First-principles data

Crystal  Case  Method  Remark  Result
organosilicate glass (SiCOH) with CH2 as a quarter of its bridges (modelled as Si32C16O48H32)  reaction Si-C + HBr → Si-Br + H-C of one molecule with one Si-C bond, at one 1.87 Å bond picked for a low transition state, with the attacked Si bonded to 2 O and 2 C, and the leaving C to 2 H and 2 Si at angles of 109°, 110° and 111° to the bond, in the product  r²SCAN+rVV10  the glass is a bond-switching model  net atomic charge on the attacked Si (Bader) 3.00 e; Bader charge q(C) of the leaving atom -0.73 e; Bader charge of the molecule-derived Br -0.71 e; Bader effective charge of the H atom that undergoes transfer 0.03 e
amorphous La2Si2O7  reaction Si-O + NH3 → Si-NH2 + H-O of one molecule with one Si-O bond, at one 1.64 Å bond picked for a low product, with the attacked Si bonded to 4 O, and the leaving O to 1 Si and 2 La at angles of 86° and 165° to the bond, in the product  r²SCAN+rVV10  a learned potential made the glass; other bonds change too  net atomic charge on the attacked Si (Bader) 3.19 e; Bader charge q(O) of the leaving atom -1.36 e; Bader charge of the molecule-derived N -1.65 e; Bader effective charge of the H atom that undergoes transfer 0.64 e
amorphous Si<sub>4</sub>O<sub>5</sub>N<sub>2</sub> network  reaction Si-N + HBr → Si-Br + H-N of one molecule with one Si-N bond, FS, typical bond of 1.73 Å, Si bonded to 3 O and 1 N, leaving N to 3 Si at 111° and 117° to it  r²SCAN+rVV10  a learned potential made the glass; the attacked bond doesn't fully break  net atomic charge on the attacked Si (Bader) 3.10 e; Bader charge q(N) of the leaving atom -1.98 e; Bader charge of the molecule-derived Br -0.64 e; Bader effective charge of the H atom that undergoes transfer 0.44 e
hydrogenated amorphous silicon carbide (a-SiC:H, 42 at.% H, Si<sub>40</sub>C<sub>44</sub>H<sub>60</sub> cell)  reaction Si-C + CH3OH → Si-OCH3 + H-C of one molecule with one Si-C bond, at one 1.89 Å bond picked for a low product, with the attacked Si bonded to 4 C, and the leaving C to 1 H and 3 Si at angles of 84°, 113° and 116° to the bond, at the transition state  r²SCAN+rVV10  the glass is a bond-switching model  net atomic charge on the attacked Si (Bader) 2.71 e; Bader charge q(C) of the leaving atom -1.83 e; Bader charge of the molecule-derived O -1.30 e; Bader effective charge of the H atom that undergoes transfer 0.63 e
amorphous Y2Si2O7  reaction Si-O + NH3 → Si-NH2 + H-O of one molecule with one Si-O bond, at one 1.61 Å bond picked for a low transition state, with the attacked Si bonded to 4 O, and the leaving O to 1 Si and 2 Y at angles of 88° and 141° to the bond, before the molecule comes  r²SCAN+rVV10  a learned potential made the glass  net atomic charge on the attacked Si (Bader) 3.22 e; Bader charge q(O) of the leaving atom -1.56 e
Si<sub>28</sub>B<sub>6</sub>P<sub>4</sub>O<sub>75</sub> model of BPSG with three B and two P for every 14 Si  reaction Si-O + HCl → Si-Cl + H-O of one molecule with one Si-O bond, at one 1.6 Å bond picked for a low product, with the attacked Si bonded to 4 O, and the leaving O to 1 B and 1 Si at an angle of 140° to the bond, with the molecule beside it, before it reacts  r²SCAN+rVV10  the glass is a bond-switching model  net atomic charge on the attacked Si (Bader) 3.28 e; Bader charge q(O) of the leaving atom -1.63 e; Bader charge of the molecule-derived Cl -0.39 e; Bader effective charge of the H atom that undergoes transfer 0.37 e
amorphous Hf<sub>2</sub>Si<sub>2</sub>O<sub>5</sub>N<sub>2</sub> network  reaction Si-O + NH3 → Si-NH2 + H-O of one molecule with one Si-O bond, at one 1.61 Å bond picked for a low transition state, with the attacked Si bonded to 3 O and 1 N, and the leaving O to 1 Si and 1 Hf at an angle of 166° to the bond, with the molecule beside it, before it reacts  r²SCAN+rVV10  a learned potential made the glass; other bonds change too  net atomic charge on the attacked Si (Bader) 3.22 e; Bader charge q(O) of the leaving atom -1.50 e; Bader charge of the molecule-derived N -1.30 e; Bader effective charge of the H atom that undergoes transfer 0.47 e